First-principles data

When β-phase Si3N4(0001) with 6.0 NH2 and 6.0 NH per nm² and 2.7 HCl per nm² adsorbed on it (surface unit cell of 1.50 nm²) is calculated with r²SCAN+rVV10, the nbb,broken per simulation cell is 0.0.

We ran r²SCAN+rVV10 on fluorinated monoclinic HfO2(001), with 7.6 bridging F per nm², after adsorbing 1.9 HF per nm² (surface unit cell of 1.05 nm²) (remark: the starting surface has a lower form) and found that its nbb,broken per simulation cell is 0.0.

We ran r²SCAN+rVV10 on bare Cu(111) following bromine adsorption, 13.7 × 10¹⁴ cm⁻² Br added (surface unit cell of 0.66 nm²) (remark: a rebuilt layer, which a real surface needn't reach) and found that its nbb,broken per simulation cell is 23.

When a rearranged form of amorphous Al2O3 with F, after replacing 1.8 O per nm² by 2 F each (1.11 nm² cell) is calculated with r²SCAN+rVV10 (remark: a rebuilt layer, which a real surface needn't reach; one patch of a glass that a learned potential made), the nbb,broken per simulation cell is 2.

We ran r²SCAN+rVV10 on bare Ir(111) following chlorine adsorption, 15.7 × 10¹⁴ cm⁻² Cl added (surface unit cell of 0.76 nm²) (remark: a rebuilt layer, which a real surface needn't reach) and found that its nbb,broken per simulation cell is 17.

When (2×1)-reconstructed Si(100) carrying one H on every dimer atom and 5.1 adsorbed HCl/nm² (surface unit cell of 1.18 nm²) is calculated with r²SCAN+rVV10 (remark: a rebuilt layer, which a real surface needn't reach), the nbb,broken per simulation cell is 7.

When a rearranged form of amorphous InGaZnO4 with OH, after adsorbing 5.2 HCl per nm² (1.16 nm² cell) is calculated with r²SCAN+rVV10 (remark: a rebuilt layer, which a real surface needn't reach; one patch of a glass that a learned potential made), the nbb,broken per simulation cell is 6.

We ran r²SCAN+rVV10 on bare Ag(111) following chlorine adsorption, 4.6 × 10¹⁴ cm⁻² Cl added (surface unit cell of 0.86 nm²) and found that its nbb,broken per simulation cell is 0.0.

We ran r²SCAN+rVV10 on initially bare W(110), after adsorbing 21.2 H per nm² (0.85 nm² cell) and found that its nbb,broken per simulation cell is 0.0.

When initially bare Al(100), after adsorbing 9.4 Cl per nm² (1.27 nm² cell) is calculated with r²SCAN+rVV10 (remark: a rebuilt layer, which a real surface needn't reach), the nbb,broken per simulation cell is 27.

When AlN(10-10), with one NH2 on each top Al and one H on each top N, after replacing 6.5 NH2 per nm² by F (surface unit cell of 0.93 nm²) is calculated with r²SCAN+rVV10, the nbb,broken per simulation cell is 0.0.